At the harmonic transition-state theory on RPBE//rev-vdW-DF2 level, the surface reaction CH3CH_ads → CH2CH_ads + H_ads on single-crystal Ru(0001) shows a decadic logarithm of the forward rate coefficient in s⁻¹ at 200 °C of 8.4, a decadic logarithm of the forward rate coefficient in s⁻¹ at 300 °C of 9.1, a decadic logarithm of the forward rate coefficient in s⁻¹ at 400 °C of 9.7 and a common logarithm of the rate constant of the back reaction in s⁻¹ per site, at 300 °C and unit coverages of 7.8.
At the scalar-relativistic Hartree-Fock level, the Se–Ta pair (neutral atoms, isolated) (lowest electronic state found, head-on collision, by centre-of-mass energy) (remark: not checked against measurements) shows a closest-approach distance at 1000 eV of 0.672 Å and a closest-approach distance at 3000 eV of 0.4967 Å.
According to HSE06, S on N's site in wurtzite AlN (P63mc) (in its lowest form at each charge) (remark: not checked against measurements) has a relaxation volume of the defect with charge 0 of 14.5 Å^3, a biaxial strain coefficient of the formation energy, (001) plane, tensile strain positive, charge state q = 0 of -241 meV/%, a lowest slope of formation energy vs. tensile strain among defect orientations, uniaxial stress along [100], charge 0 of -90 meV/% and a rate of change of the formation energy with uniaxial-stress tensile strain along [100], q = 0, highest value over orientations of -77 meV/%.
At the ωB97M-V//PBE0-D3(BJ) level, the gas-phase reaction MoOF3 → MoF3 + O (remark: not checked against measurements) shows a ΔH_rxn at 298 K of 566.0 kJ/mol.